Calculated properties

We ran vdW-DF2 on the Fe2PtNi (100) surface (I-4m2) (5.5 Å film) (remark: doubtful: it includes the strain energy of another functional's geometry) and found that its surface energy is 1.8 J m-2.
We ran r²SCAN on Ag substituting for Pd in SrPd3CuB (P6/mmm) (1 in 18) and found that its a-axis lattice constant is 5.570 Å, its cell parameter along the c axis is 7.216 Å, its average distance from the impurity site to the 2 nearest atoms is 2.373 Å and its volume change per atom is 0.651 %.